Crystal	System	Functional	Remark	Photoluminescence linewidth at room temperature for recombination of a conduction-band electron with the defect in charge state 0 [eV]
α-zinc metaphosphate	Li-on-Zn substitution (LiZn)	r2SCAN with HSE06 band edges	further charges may be stable	0.94